Computed values

Task: estimate the rev-vdW-DF2//r²SCAN+rVV10 result for HI adsorbed on bare monoclinic ZrO2(-111) (coverage 0.75 per nm², intact) (remark: not checked against measurements; at best metastable, as a reacted form is lower in r2SCAN+rVV10).
Answer: adsorption energy, defined as E(adsorbate/surface) − E(surface) − E(free adsorbate) -0.45 eV

Q: What does LAK on r²SCAN geometries give for InAlP2 (space group P-4m2) in which Si replaces 6.25% of the Al atoms (6.8×10²⁰ cm⁻³) (chemically ordered alloy, periodic neutral impurities, r2SCAN lattice of the undoped host, spin-orbit coupling neglected) (remark: not checked against measurements)?
A: The energy of the electron valley a fraction 0.21 from Γ toward Z, referenced to the CBM, undoped host is 0.137 eV, the Δ energy of the conduction valley 0.21 of the way from Γ to Z above the CBM, doped vs. undoped is -0.054 eV, the energy of the conduction valley at R relative to the band edge in the undoped host is 0.323 eV and the shift on doping of the R conduction valley relative to the conduction band minimum is -0.019 eV.

Q: What does r²SCAN+rVV10 give for the etch step (*Ge)(*Si)GeF2 + HF(g) → (*Ge)GeF3 + *SiH (HF breaking the Ge-Si back bond; once the site has reacted with 1 HF) on Si0.5Ge0.5(100)(2×1) with two H per dimer (one on each atom) (Ge centre, initial d(Ge–F) = 1.75, 1.77 Å, d(Ge–Si) = 2.39 Å, d(Ge–Ge) = 2.43 Å, breaking the bond initially 2.39 Å long, 1.22 nm² cell) (remark: not checked against measurements; one random arrangement of the alloy)?
A: The binding energy of the reactant to the surface (negative if bound) is -0.45 eV and the product energy relative to the separated reactants is -0.30 eV.

Q: What does DFT-r2SCAN give for one hydrogen atom introduced into the amorphous W36Si14N50 structure (one cell, deepest site, nearby atoms: W 1.86 Å, W 1.91 Å, N 2.45 Å, ZPE omitted) (remark: not checked against measurements; a site's energy may be too low, if the glass itself settled; a learned potential made the glass)?
A: The lowest site solution energy per atom referenced to gaseous H2 is -0.74 eV.

Q: What does ωB97M-V//ωB97X-D3(BJ) give for the gas-phase dissociation Pt(MeCp)HMe2⁺ (rearranged) → PtHMe2⁺ + MeCp (remark: not checked against measurements)?
A: The ΔE of dissociation at 0 K is 3.23 eV.

Task: estimate the HISS result for interstitial C near the interface of amorphous Al2O3 on amorphous InGaZn4O7 (1.3 Å into the amorphous Al2O3 from interface 2, bonded to 2 O + 1 Zn at charge +2, bonded to 1 Al + 1 In + 2 O at charge 0) (remark: one site in one model; includes a wider rearrangement of the stack; not converged with the cell's size; its depth differs with its charge; the same calculation in HSE06 missed its lab check).
Answer: (+2/0) charge transition level above the a-InGaZn4O7 VBM 3.34 eV

Q: What does PW6B95-D3(BJ)//ωB97X-D3(BJ) give for the gas-phase proton-transfer reaction Ta(CH3O)(CH3)2Cl2 + CH3OH → Ta(CH3O)2(CH3)Cl2 + CH4 (remark: the same calculation in ωB97M-V missed its lab check on transition metals' reaction enthalpies)?
A: The ΔH_rxn at 298 K is -171.9 kJ mol⁻¹.

Task: estimate the HSE06 ΔSCF on r²SCAN+rVV10 geometries result for a Cl atom (bonded to Al, and to Ti of the surface) of intact adsorbed AlMe2Cl on clean (101)-oriented anatase-type TiO2 surface (coverage 0.86 × 10¹⁴ cm⁻²) (remark: not checked against measurements).
Answer: core-level Cl 2p3/2 binding-energy shift relative to Cl bonded to Al in gaseous AlMe2Cl -1.29 eV

Q: What does r²SCAN with a full core hole give for an O atom (neighbours Ga at 1.82 Å (which has 4 O), Ga at 1.89 Å (5 O), In at 2.25 Å (6 O)) in amorphous In-Ga-Zn-O (In:Ga:Zn = 3:1:1) (quenched, defect-free, sample ID 7, 1 eV broadening applied, energy calibrant: measured ZnO peak) (remark: not checked against measurements; a learned potential made the glass)?
A: The peak absorption cross section at the oxygen K edge (1st peak out of 3) is 1.08 Mb, the peak absorption cross section at the oxygen K edge (2nd peak out of 3) is 0.79 Mb and the photoabsorption cross-section σ at the 3rd of 3 O K-edge peaks is 0.75 Mb.

Task: estimate the LAK on r²SCAN geometries result for SiGe:Zn (F-43m, N_Zn = 3.7×10²⁰ cm⁻³, 1.56% of Si sites) (chemically ordered alloy, periodic neutral impurities, r2SCAN lattice of the undoped host, spin-orbit coupling neglected) (remark: the same calculation in HSE06 missed its lab check).
Answer: rigid-band optical mass of the undoped host at the same hole density 0.334 mₑ and unscreened intraband plasma energy ħω_p of the dopant-free host with the Fermi level rigidly shifted to the same hole density 1.74 eV

Q: What does DFT-r2SCAN give for cleavage on the (311) plane of Ru in Fm-3m (cut between atomic planes 1.14 Å apart) (remark: r2SCAN probably overstates the clean faces' magnetism)?
A: The tensile stress across the cleavage plane when rigidly opened by 1.4 Å is 25.7 GPa, the tensile stress across the cleavage plane when rigidly opened by 1.9 Å is 16.0 GPa, the tensile stress across the cleavage plane when rigidly opened by 2.6 Å is 7.11 GPa and the tensile stress across the cleavage plane when rigidly opened by 3.6 Å is 2.02 GPa.

Q: What does DFT-r2SCAN give for an O atom (bonded to 2 In and 1 Ga; 1.71 Å from the defect) at interstitial H (charge +1; as a hydroxyl; nearest metals In at 2.4 Å, In at 2.6 Å, Ga at 3.0 Å, In at 3.1 Å and In at 3.3 Å) in amorphous In-Ga-Zn-O (In:Ga:Zn = 3:2:1) (remark: such values missed their lab check; a learned potential made the glass)?
A: The ¹⁷O quadrupole coupling constant (C_Q) is 1.54 MHz and the electric field gradient asymmetry parameter is 0.69.

Q: What does DFT-HSE06 give for Te on Si's site next to Te on Si's site in diamond cubic Si in Fd-3m (net spin 0 μB at charge +2 and 1 μB at charge +1) (remark: it has rearranged away from the named sites; such barriers missed their lab check, and real ones can be far lower)?
A: The Marcus activation energy for electron capture by the defect in charge state +2 is 0.61 eV.

Task: estimate the transition-state theory on RPBE result for a single Ti adatom at a close-packed step of fcc Co(100) (remark: the same calculation in r2SCAN+rVV10 missed its lab check on barriers).
Answer: k_edge per path for hopping along the step foot (T = 25 °C) 1.7e+09 s⁻¹, k_edge per path for hopping along the step foot (T = 100 °C) 7.2e+09 s⁻¹, k_edge per path for hopping along the step foot (T = 250 °C) 3.8e+10 s⁻¹ and k_edge per path for hopping along the step foot (T = 400 °C) 9.5e+10 s⁻¹

Task: estimate the DFT-r2SCAN result for an In atom (bonded to 6 O at 2.12 to 2.31 Å) (the lower in coupling of 2 such) in non-crystalline In2O3 (no defects, quench #6) (remark: such values missed their lab check, which had only other elements; a learned potential made the glass).
Answer: indium-115 quadrupolar coupling C_Q -157 MHz and electric field gradient asymmetry parameter 0.56

Task: estimate the HSE06 on r²SCAN geometries result for an O atom (bonded to 2 In and 1 Ga; 2.97 Å from the defect) at an O vacancy (charge 0; the missing O was bonded to 1 In and 2 Ga; nearest metals Ga at 1.5 Å, Ga at 1.8 Å, In at 2.9 Å, In at 2.9 Å and Zn at 3.2 Å) in amorphous In-Ga-Zn oxide (In:Ga:Zn = 1:2:1) (remark: such values missed their lab check; a learned potential made the glass).
Answer: ¹⁷O quadrupole coupling constant (C_Q) 4.56 MHz

Q: What does r²SCAN on r²SCAN+rVV10 geometries give for a C atom (in C8H20N2OTa; bonded to N and 3 C) of the adsorbed product of the step O-Ta(NtBu)(NEt2)2* + H2O → O-Ta(NtBu)(NEt2)(OH)* + HNEt2 (earlier: Ta(NtBu)(NEt2)3 binds at O-H and loses NEt2 as HNEt2) on amorphous InGaZnO4 surface at a coverage of 6.9 OH per nm² (coverage 0.86 × 10¹⁴ cm⁻²) (remark: one small patch, and a learned potential made the glass; the surface is metastable, as it has a lower form; the product may have lower forms)?
A: The C Bader charge (ground state) is 0.51 e, the Bader charge of C with the core hole (hole charge included) is -0.67 e and the Bader electrons gained by the adsorbate upon core-hole creation (overestimates the charge transfer) is 0.15.

Q: What does DD-PBE0 on HSE06 geometries give for the Sn_{Hf}–S_{O} center in monoclinic HfO2 (charge -1, spin 1/2, on the O site with 3 Hf at a mean 2.08 Å, about C1 symmetry, nucleus: Hf with 7 O at 2.06 to 2.20 Å, 3.88 Å from the atom with the most spin) (remark: this charge is never the stable one; the isotropic part lacks core polarization)?
A: The isotropic hyperfine coupling constant of ¹⁷⁷Hf is 11.9 MHz and the ¹⁷⁷Hf dipolar HFC A_dip (A∥ = A_iso + 2A_dip) is 0.99 MHz.

Task: estimate the RPBE//r²SCAN+rVV10 result for the removal of one surface atom as GeCl(g) on partially Cl-substituted Ge(110):H (one H per top Ge atom, 6.6 H nm⁻² exchanged for Cl) (cell area 1.36 nm²) (remark: not checked against measurements; an upper bound).
Answer: energy cost of removal at the easiest site found, with any ligands abstracted from the surface 2.35 eV

Task: estimate the HSE06 on r²SCAN+rVV10 geometries result for o-HfO2 (Pca2_1) anion-doped with S on 1.56% of the anion sublattice (uniform P → −P switching, polar ↔ spacer layer conversion, unstressed Hf32O63S cell) (remark: not checked against measurements; may be too low, as this method's own top may lie elsewhere).
Answer: transition-state energy for polarization switching, relative to the initial polar state 42.9 meV per formula unit

Task: estimate the binary-encounter-Bethe (BEB) theory on G0W0 levels//ωB97X-D3(BJ) result for gaseous HNSi (name: iminosilylene) (remark: not checked against measurements).
Answer: electron-impact TICS at 100 eV 5.59 Å², electron-impact TICS at 200 eV 4.26 Å², electron-impact TICS at 500 eV 2.42 Å² and electron-impact TICS at 1000 eV 1.45 Å²

Task: estimate the TASK on r²SCAN geometries result for β-Ga2O3:As (C2/m) with [As] = 3.2×10²¹ cm⁻³ (8.33% of the Ga sites) (neutral dopant in a periodic supercell, site coordinated by 6 O, undoped r2SCAN lattice parameters, C_s site symmetry, without SOC) (remark: not checked against measurements).
Answer: folding-corrected conduction band slope dE/dk relative to the undoped band's, at the energy one electron per dopant would fill up to 0.92, Bloch character of the unfolded conduction band at the filling level for one electron per dopant atom 78 %, As character of the CB (at E_F for 1 e⁻ per dopant) 5.6 % and projected weight of the undoped conduction band on the atom to be replaced, at the level one electron per dopant would reach 4.1 %

Task: estimate the DFT-r2SCAN result for a freestanding 1.13 nm thick membrane with (10-11) surface orientation, made of NbSi2 in #180 (atomic layers: 29, termination: Si on both faces, as-cut spacing to next Si layer: 0.67 Å, temperature: 300 K, transport direction: [11-2-3]) (remark: not checked against measurements; partly reconstructed from the ideal cut).
Answer: ballistic Landauer conductance per width 3.37 G₀/nm, G_ballistic/A 0.230 ×10¹⁵ S/m², Sharvin conductance per unit area relative to the bulk value 0.626 and electrical conductivity normalized to the bulk value for the same constant relaxation time 0.294

Q: What does DFT-r2SCAN give for an O atom (bonded to 1 Ga and 3 Zn; 3.94 Å from the defect) at an O vacancy holding two H (charge +2; as one H on metal and a hydroxyl; the missing O was bonded to 1 Ga and 3 Zn; nearest metals Ga at 1.7 Å, Zn at 2.3 Å, Zn at 2.8 Å, Zn at 3.0 Å and Zn at 3.4 Å) in amorphous oxide of Ga and Zn in the atomic ratio 1:2 (remark: not checked against measurements; a learned potential made the glass; without the cell's charged background, about 0.2 eV higher per unit of positive charge; with the core hole its sign may differ)?
A: The initial-state O 1s core-level shift (CLS) from the mean O binding energy in the defect-free film is -0.02 eV and the defect-induced initial-state shift in the O 1s binding energy of the same atom is 0.02 eV.

Task: estimate the DFT-PBEsol result for the band of the wag of OH2 bonded to Mg (mixed with the rock of OH2 bonded to Mg; skeletal bend at Si bonded to four O; one mode per cell) at the reacting site before the step Mg-O-H* + Hf(NMe2)4 → Mg-O-Hf(NMe2)3* + HNMe2 (earlier: MgCp2 binds at O-H and loses Cp as CpH, then H2O replaces the grafted group's Cp with OH, releasing CpH) on hydroxylated α-cristobalite SiO2(101) (single silanols, 4.9 OH/nm²) (simulation cell of 1.6 nm²) (remark: such values missed their lab check in r2SCAN+rVV10; other bonds also changed, which the equation doesn't show).
Answer: vibrational frequency in the harmonic approximation 913 cm⁻¹

Task: estimate the result of a mean-field microkinetic model on RPBE//rev-vdW-DF2 (worse than guessing on published processes) for thermal ALD of CuAl2 on Al/Cu-terminated θ-CuAl2(101) from [Cu(Me-amd)]2, then AlH(CH3)2 (doses: 10 Pa for 2 s then 100 Pa for 10 s, with 5 s purges, Me-amd: N,N'-dimethylacetamidinate) (remark: this model missed its lab check; growth from the precursor alone may be false; the precursor already loosens a ligand as it lands; the model has no sink for the precursor's carbon, so any that stays limits growth; saturation is unsure, as dense layers rebuild the surface; growth, off the film's composition; the co-reactant alone keeps depositing its own metal).
Answer: net growth per cycle (GPC) of Al at 100 °C 7.6 atoms/nm² and net growth per cycle (GPC) of Cu at 100 °C 7.5 atoms/nm²

Task: estimate the DFT-r2SCAN result for Be_{i} diffusion in fluorite CaF2 (path: the lowest for long-range travel, charge +2) (remark: a rival form or path lies close; not checked against measurements).
Answer: migration volume (positive if pressure raises the barrier) 0.1 Å^3, strain derivative of the migration barrier for biaxial strain in the (001) plane (tensile positive), minimum over orientations -22 meV/%, highest slope of migration energy vs. tensile biaxial strain in the (001) plane among hop orientations 10 meV/%, min. dE_m/dε over orientations (uniaxial stress ∥ [110], tensile ε > 0) -36 meV/% and upper limit over orientations of the slope of hopping barrier versus tensile strain, uniaxial loading along [110] 42 meV/%

Task: estimate the DFT-r2SCAN result for Al on Si's site next to a vacancy of O in HfSiO4 in I41/amd (in its lowest form at each charge) (remark: not checked against measurements).
Answer: relaxation volume for q = +1, E_F at the VBM 3.1 Å^3, ΔV_rel (q = +1, E_F = E_C) 7.1 Å^3, strain derivative of the defect formation energy, dE_f/dε, for biaxial tension in the (001) plane, q = +1, E_F at the VBM -48 meV/%, strain derivative of the defect formation energy for uniaxial stress along [100] (tensile strain positive), charge state +1, E_F at the VBM, minimum over defect orientations -90 meV/% and formation energy change per unit tensile strain under [100] uniaxial stress, highest value over orientations, q = +1, E_F at the valence band maximum 45 meV/%

Q: What does DD-PBE0 on HSE06 geometries give for the H_{i}–V_{O} center in zircon (ZrSiO4) (charge -2, spin 1/2, about C1 symmetry, nucleus: Zr with 1 H at 2.02 Å and 7 O at 2.11 to 2.33 Å, 3.15 Å from the atom with the most spin) (remark: hardly checked against measurements for such a metal; much of the isotropic part may be the PAW potential's error; the isotropic part is numerically unsure by about 3 MHz; the orbital term is left out, and may be large; the isotropic part lacks core polarization)?
A: The isotropic component of the ⁹¹Zr hyperfine tensor is -8.49 MHz.

Task: estimate the r²SCAN-D4/SMD//B3LYP-D4 with 12 explicit outer waters result for the aqueous equilibrium [Mg(H2O)6]²⁺ + C10H12N2O8⁴⁻ ⇌ [Mg(C10H12N2O8)(H2O)]²⁻ + 5 H2O (ligand, in any protonation state: ethylenediaminetetraacetate) (remark: the same calculation in ωB97M-V/SMD missed its lab check; the method's mean absolute error on like measurements is 2.9 log units).
Answer: common logarithm of the equilibrium binding constant at 25 °C 26.5

Task: estimate the r²SCAN ΔSCF result for an O atom (neighbours Zn at 2.00 Å (which has 4 O), In at 2.19 Å (6 O), In at 2.27 Å (6 O), In at 2.28 Å (6 O)) in amorphous oxide of In and Zn in the atomic ratio 2:1 (no defects, quench #6) (remark: not checked against measurements; a learned potential made the glass).
Answer: O 1s binding energy relative to the average for oxygen in the defect-free film 0.12 eV

Q: What does DFT-HSE06 give for the oxygen vacancy near the interface between nitrided SiO2 and the polar faces of 4H-SiC (5.6 Å into the amorphous SiO2 from interface 1, the Si face, (0001), of 4H-SiC against nitrided SiO2, total charge 0, reaction: Si-Si + HF → Si-F + H-Si) (remark: one path at one site in one model; an end point may not be fully relaxed; may include a change elsewhere in the stack; more than one step, with one saddle converged; not checked against measurements)?
A: The E_TS relative to neutral site + HF(g) is 1.38 eV.